Computed values

According to rev-vdW-DF2, the B penetration TS at Al3Sc(111) (Al/Sc-terminated) (B areal density 1.1 nm⁻², path endpoints: lowest-energy subsurface sites ≤ 2.15 Å and 2.15–4.3 Å deep) has a vertical position of B above the clean surface's outermost atoms of -2.14 Å, a closest boron–aluminum contact distance of 1.98 Å, a closest boron–scandium contact distance of 2.25 Å and a Bader charge on B of -2.40 e. At the rev-vdW-DF2 level, B in place of one Si atom 4.4 Å below the Si-terminated tetragonal WSi2(112) surface shows a vertical position of B above the clean surface's outermost atoms of -4.55 Å, a B off-centering distance of 0.20 Å, a closest boron–silicon contact distance of 2.41 Å, a closest boron–tungsten contact distance of 2.49 Å, a Bader charge on B of -0.51 e and a maximum relaxation distance of any host atom of 0.34 Å. At the rev-vdW-DF2 level, B absorbed interstitially just beneath the NiAl(110) surface with Al/Ni termination (B in its lowest-energy position at depths up to 2.15 Å, 1.4 atoms nm⁻²) shows a vertical position of B above the clean surface's outermost atoms of -0.74 Å, a closest boron–nickel contact distance of 1.97 Å, a closest boron–aluminum contact distance of 2.13 Å and a Bader charge on B of -0.93 e. According to rev-vdW-DF2, a single boron atom substituted into the copper lattice 1.8 Å beneath the (100) face has a vertical position of B above the clean surface's outermost atoms of -1.80 Å, a B off-centering distance of 0.71 Å, a closest boron–copper contact distance of 2.12 Å, a Bader charge on B of -0.19 e and a maximum relaxation distance of any host atom of 0.58 Å.